DFT results

When BP (cubic, F-43m) is measured, the formation enthalpy is -115.5 kJ/mol (298 K). Calculations on boron monophosphide [P-6m2, No. 187] (initially WC-type) with AM05 (remark: doubtful: it includes the strain energy of another functional's geometry) yield a formation energy from the elements of 0.77 eV per atom.
Calculations on SrPbSn<sub>2</sub>O<sub>6</sub> [I-42m, No. 121] with WC yield an electron effective mass of 0.44 m_0.
With PBE+D3(BJ), we obtain for InGaTe2 [P63mc] an atomic volume of 32.6 Å3/atom.
Calculations on a freestanding sheet of titanium(IV) selenide (-1.5% equibiaxial in-plane strain) with PBEsol yield a lowest q = 0 optical phonon frequency ν<sub>opt</sub> (minus sign if imaginary) of 136.7 cm^-1.
Calculations on half-Heusler MgAuSn with PBEsol yield a c<sub>44</sub> of 34.96 GPa, a Poisson's ratio (Voigt–Reuss–Hill average) of 0.327, a polycrystalline longitudinal sound velocity of 3.733 km s⁻¹, a shear sound speed (polycrystalline) of 1.893 km s⁻¹ and a Debye temperature Θ<sub>D</sub> from the average sound velocity of 225.4 K.
With PET-OMAD-S (machine-learned potential), we obtain for ordered AlP<sub>0.5</sub>As<sub>0.5</sub> [Pmn2<sub>1</sub>, No. 31] (biaxial ε<sub>∥</sub> = +0.8%, (001) plane) a strain-induced change in total energy of 1.406 meV/atom and an avg. in-plane stress (+ = tension) of 1.286 GPa.
Calculations on InAl<sub>2</sub>As<sub>3</sub> [P3m1, No. 156] with PBEsol yield an atomic volume of 24.6 Å3/atom.
With PBE, we obtain for YFe4P2 [P42/mnm] an atomic volume of 12.7 Å3/atom.
Calculations on Ti<sub>2</sub>Fe<sub>4</sub>SnC [P4/mmm, No. 123] (pressurized to 10 GPa) with LDA yield an a-axis lattice constant of 3.888 Å, a unit-cell edge length c of 5.666 Å, a crystallographic density D<sub>x</sub> of 8.723 g cm⁻³, an average distance from each atom to its closest neighbor of 2.365 Å, a minimum distance from Ti to its nearest neighbors of 2.322 Å and a maximum first-shell bond length around titanium of 2.833 Å.
With PBEsol, we obtain for ScCu<sub>2</sub>InO<sub>4</sub> [C2/m, No. 12] (biaxial ε<sub>∥</sub> = +2%, (010) plane) an electron effective mass of 0.49 m_0.
Calculations on WTi<sub>3</sub>O<sub>8</sub> [P2/m, No. 10] with PBEsol yield an atomic volume of 10.6 Å3/atom.
With CHGNet 0.3.0 (machine-learned potential), we obtain for La<sub>2</sub>WO<sub>6</sub> [I-42m, No. 121] ((001) plane strained biaxially by +2%, remaining dimensions unchanged) a strain-induced change in total energy of 8.358 meV/atom and an avg. in-plane stress (+ = tension) of 3.689 GPa.